DFT results

Within r2SCAN meta-GGA, CaMgGa4 [P-6m2] is found to have a permittivity at 633 nm (ε1) of 23 and a permittivity at 633 nm (ε2) of 42.
Ca₃Pt₄Y₃ [Amm2, orthorhombic] was studied in r2SCAN meta-GGA, where its permittivity at 633 nm (ε1) equals -4.6 and its permittivity at 633 nm (ε2) equals 12.